Calculated properties

According to MGGAC, a (11-20)-oriented rhombohedral magnesium carbodiimide surface in R-3m (8.2 Å film) has a VBM depth below vacuum of 5.7 eV.